{"compound": "triclinic AlGaP2Te4Se4", "space_group": "P1", "method": "HSE06", "remark": "doubtful", "hole effective mass (harmonic mean over directions) [m_0]": 0.506}